At the PBEsol level, VSi3 in Pm-3n (on the lattice of VGe3) shows a mean distance to the nearest neighbour of 2.578 Å and a mean distance from the Si site to its 14 nearest neighbours of 2.910 Å.

At the LDA level, orthorhombic Zr₂PbBaO₆ in No. 25 (remark: doubtful) shows a mean distance to the nearest neighbour of 2.153 Å and a shortest distance from Ba to its first shell of neighbours of 2.830 Å.